r2SCAN+rVV10 gives Ag2Cs2GaRbS4 (P21/c) a volumetric mass density of 4.01 g/cm3 and an E_coh per atom of 3.38 eV atom⁻¹.

r2SCAN+rVV10 predicts that GaPSe4 (P-42c) has a volumetric mass density of 4.18 g/cm3, an energy above the convex hull of competing phases of 11 meV atom⁻¹ and an E_coh per atom of 3.22 eV atom⁻¹.